First-principles data

[TM] AlGaBAs₂P [P2₁] (remark: doubtful: it includes the strain energy of another functional's geometry): energy relative to the ordered C2 structure = -0.502 meV atom⁻¹
[PBEsol+D3(BJ)] Hg2Sn2AsSb3 [Amm2] (remark: doubtful: it includes the strain energy of another functional's geometry): energy relative to the ordered C2 structure = 34.28 meV atom⁻¹